r²SCAN gives the Mn-Cu-In-Sn compound Mn2Cu4InSn (space group No. 166) a ħω_p (intraband, unscreened) of 6.53 eV, a lowest bare plasma energy over all polarisations of 6.40 eV, an energy of the lowest plasmon mode of 13.45 eV, a −ε_1/ε_2 at 633 nm of 0.08, a fraction of incident sunlight absorbed by an opaque specimen of 40 % and a daylight transmittance of a 10 nm film of 31 %.
HSE gives francium lithium ytterbium iodide (Fr2LiYbI6) (space group No. 225) a max. abs. magnetic moment per Yb atom (within atomic spheres) of 0.96 Bohr magnetons.